Simulation summary

When Hf3VO8 (space group Amm2) is calculated with DFT-PBE, the ΔE_f is -3.13 eV per atom.
When Co1 Cr1 Sn2 (space group P2/m, #10) is calculated with MACE-MPA-0 (machine-learned potential), the ΔE_f is 0.08 eV per atom.